## NbS<sub>2</sub>BrCl (space group P-1)
HSE06 results
calculated least direct gap: 2.43 eV
calculated band gap with spin-orbit coupling: 2.42 eV

## PbFe<sub>3</sub>(P<sub>2</sub>O<sub>7</sub>)<sub>2</sub> (space group P2<sub>1</sub>/c)
HSE06 results
calculated least direct gap: 3.90 eV
calculated band gap with spin-orbit coupling: 3.35 eV

## aluminium selenate (space group R-3)
r2SCAN results
calculated least direct gap: 4.37 eV

## Mg(O<sub>2</sub>)F<sub>2</sub> (space group C2/m)
HSE06 results
calculated least direct gap: 4.68 eV